crystal; symmetry; case; theory; mean isomer shift δ with respect to metallic iridium [mm/s]
Ir3 Si2 Sr3; Pnma; iridium-193 Mössbauer spectra; r2SCAN; 1.19
V4MnIr5; P4/mmm; 193Ir Mössbauer spectrum; r2SCAN; 1.23
Ga1 Ge3 Ir4 La2; P-4m2; iridium-193 Mössbauer spectra; r2SCAN; 0.18
Ir1 S1 Sn3; C2/c; iridium-193 Mössbauer spectra; r2SCAN; -0.13